Computed values

crystal; space group; case; measured; method; remark; theoretical E_g [eV]
chromium disilicide; P6_422; (0001) surface, 8.5 Å thick layer; bulk CrSi2 (C40 hexagonal, P6222): band gap 0.35 eV (indirect); DFT-PBE; doubtful; 0.00